Calculated properties

θ-Al2O3 (C2/m), Ga on Al's site next to interstitial H, charge -1, C1 symmetry by HSE06 at r2SCAN's lattice → average distance between the defect H atom and 2 neighboring Al atoms 1.617 Å